Calculated properties

formula	case	functional	remark	quadrupole coupling C_Q of ¹⁷O [MHz]	field-gradient asymmetry η
amorphous InGaZnO4	O atom (neighbours Ga at 2.04 Å (which has 5 O), In at 2.05 Å (5 O), In at 2.18 Å (6 O); 2.61 Å from the defect) at interstitial H (charge -1; as H on metal; nearest metals Zn at 1.7 Å, Zn at 1.7 Å, In at 2.6 Å, Ga at 3.3 Å and Zn at 3.3 Å)	HSE06 on r2SCAN geometries	such values missed their lab check; a learned potential made the glass; usually not the lowest form at this charge	-5.00	0.67
Ga-Zn-O in the amorphous phase (Ga:Zn at. ratio 1:1)	O atom (bonded to 1 Ga and 3 Zn; 3.53 Å from the defect) at interstitial H (charge -1; as a hydroxyl; nearest metals Ga at 2.4 Å, Zn at 2.4 Å, Zn at 2.7 Å, Zn at 3.1 Å and Zn at 3.2 Å)	DFT-r2SCAN	such values missed their lab check; a learned potential made the glass; metals trap two of the electrons, and in HSE06 such forms are almost never as stable as charge +1; includes a lasting rearrangement of the glass	4.30	0.36